crystal; space group; method; remark; result
scheelite-type RuCsO4; -; r2SCAN meta-GGA; has imaginary modes; minimum phonon frequency (negative if imaginary) -29 1/cm
bismuth orthoniobate; I4_1/a, #88; r2SCAN meta-GGA; has imaginary modes; "minimum phonon frequency (negative if imaginary) -25 1/cm; highest lattice vibrational frequency 803 1/cm; maximum longitudinal phonon frequency at the Gamma point 801 1/cm"
Bi2SrBa3S; Immm, #71; r²SCAN+rVV10; has imaginary modes; "minimum phonon frequency (negative if imaginary) -32 1/cm; highest lattice vibrational frequency 318 1/cm; maximum longitudinal phonon frequency at the Gamma point 317 1/cm"
MgBaO2; P4/nmm, #129; r2SCAN meta-GGA; has imaginary modes; "minimum phonon frequency (negative if imaginary) -21 1/cm; highest lattice vibrational frequency 600 1/cm; maximum longitudinal phonon frequency at the Gamma point 582 1/cm"
La6SnO12; P-1; r2SCAN meta-GGA; has imaginary modes; minimum phonon frequency (negative if imaginary) -221 1/cm
NaScB4H16; Cmcm, #63; r2SCAN meta-GGA; has imaginary modes; "minimum phonon frequency (negative if imaginary) -154 1/cm; highest lattice vibrational frequency 2597 1/cm; maximum longitudinal phonon frequency at the Gamma point 2597 1/cm"
BaCaCoF6; P-31c; r²SCAN+U; has imaginary modes; "minimum phonon frequency (negative if imaginary) -26 1/cm; highest lattice vibrational frequency 462 1/cm; maximum longitudinal phonon frequency at the Gamma point 462 1/cm"
RuTi2Sr3O9; P-3m1, #164; r2SCAN meta-GGA; has imaginary modes; minimum phonon frequency (negative if imaginary) -57 1/cm
gadolinium titanate; C2/m, #12; r2SCAN meta-GGA; has imaginary modes; "minimum phonon frequency (negative if imaginary) -32 1/cm; highest lattice vibrational frequency 919 1/cm; maximum longitudinal phonon frequency at the Gamma point 919 1/cm"
sodalite-type WAl6Sr4O16; I-43m, #217; r2SCAN meta-GGA; has imaginary modes; "minimum phonon frequency (negative if imaginary) -81 1/cm; highest lattice vibrational frequency 999 1/cm"
MoSrBa2O6; C2/m, #12; r2SCAN meta-GGA; has imaginary modes; "minimum phonon frequency (negative if imaginary) -23 1/cm; highest lattice vibrational frequency 783 1/cm"
Sn2Zn2Sr; P2_1/m, #11; r2SCAN meta-GGA; has imaginary modes; "minimum phonon frequency (negative if imaginary) -15 1/cm; highest lattice vibrational frequency 204 1/cm"
SrLaAgSeS2; Cmcm; r²SCAN+rVV10; has imaginary modes; "minimum phonon frequency (negative if imaginary) -30 1/cm; highest lattice vibrational frequency 275 1/cm; maximum longitudinal phonon frequency at the Gamma point 275 1/cm"
Fe2Ca3O6; I4/mmm, #139; r²SCAN+U; has imaginary modes; "minimum phonon frequency (negative if imaginary) -114 1/cm; highest lattice vibrational frequency 761 1/cm; maximum longitudinal phonon frequency at the Gamma point 754 1/cm"
IrCrSc2O8; Cmmm, #65; r2SCAN meta-GGA; has imaginary modes; minimum phonon frequency (negative if imaginary) -16 1/cm
SnCs3F7; P4/mbm, #127; r2SCAN meta-GGA; has imaginary modes; "minimum phonon frequency (negative if imaginary) -20 1/cm; highest lattice vibrational frequency 585 1/cm; maximum longitudinal phonon frequency at the Gamma point 583 1/cm"
Sr2Ru3O10; P-1; r2SCAN meta-GGA; has imaginary modes; minimum phonon frequency (negative if imaginary) -89 1/cm
brucite Mg(OH)2; P-3m1; r²SCAN+rVV10; has imaginary modes; "minimum phonon frequency (negative if imaginary) -143 1/cm; highest lattice vibrational frequency 3845 1/cm; maximum longitudinal phonon frequency at the Gamma point 3845 1/cm"
delafossite NbCuN2; -; r2SCAN meta-GGA; has imaginary modes; "minimum phonon frequency (negative if imaginary) -136 1/cm; highest lattice vibrational frequency 784 1/cm"
Mg2Bi3Sb3O14; R-3m, #166; r2SCAN meta-GGA; has imaginary modes; "minimum phonon frequency (negative if imaginary) -136 1/cm; highest lattice vibrational frequency 804 1/cm"
Ni2MgO4; Cmcm, #63; r²SCAN+U; has imaginary modes; minimum phonon frequency (negative if imaginary) -301 1/cm
Bi2(CO3)3; I213; r2SCAN meta-GGA; has imaginary modes; "minimum phonon frequency (negative if imaginary) -55 1/cm; highest lattice vibrational frequency 1528 1/cm; maximum longitudinal phonon frequency at the Gamma point 1526 1/cm"
In2Se5; C2/m, #12; r²SCAN+rVV10; has imaginary modes; "minimum phonon frequency (negative if imaginary) -96 1/cm; highest lattice vibrational frequency 261 1/cm; maximum longitudinal phonon frequency at the Gamma point 258 1/cm"
stannic sulfide; R-3m, #166; r²SCAN+rVV10; has imaginary modes; "minimum phonon frequency (negative if imaginary) -16 1/cm; highest lattice vibrational frequency 364 1/cm; maximum longitudinal phonon frequency at the Gamma point 362 1/cm"
SnCa2GeSe4; P2/m, #10; r²SCAN+rVV10; has imaginary modes; "minimum phonon frequency (negative if imaginary) -60 1/cm; highest lattice vibrational frequency 254 1/cm; maximum longitudinal phonon frequency at the Gamma point 254 1/cm"
ScAg2YS4; P2/m, #10; r2SCAN meta-GGA; has imaginary modes; "minimum phonon frequency (negative if imaginary) -22 1/cm; highest lattice vibrational frequency 333 1/cm; maximum longitudinal phonon frequency at the Gamma point 331 1/cm"
Sn3BaS4; Cmcm, #63; r²SCAN+rVV10; has imaginary modes; minimum phonon frequency (negative if imaginary) -112 1/cm
CaTiP2O8; C2/m, #12; r2SCAN meta-GGA; has imaginary modes; "minimum phonon frequency (negative if imaginary) -64 1/cm; highest lattice vibrational frequency 1219 1/cm; maximum longitudinal phonon frequency at the Gamma point 1219 1/cm"
pliniusite (calcium vanadate fluoride); -; r2SCAN meta-GGA; has imaginary modes; "minimum phonon frequency (negative if imaginary) -22 1/cm; highest lattice vibrational frequency 944 1/cm"
WInBiO6; P-31c, #163; r2SCAN meta-GGA; has imaginary modes; "minimum phonon frequency (negative if imaginary) -83 1/cm; highest lattice vibrational frequency 782 1/cm"
TlRbH2Cl4; I422, #97; r²SCAN+rVV10; has imaginary modes; "minimum phonon frequency (negative if imaginary) -17 1/cm; highest lattice vibrational frequency 1203 1/cm; maximum longitudinal phonon frequency at the Gamma point 1203 1/cm"
Al2Mo3C; P4_132, #213; r2SCAN meta-GGA; has imaginary modes; "minimum phonon frequency (negative if imaginary) -64 1/cm; highest lattice vibrational frequency 673 1/cm"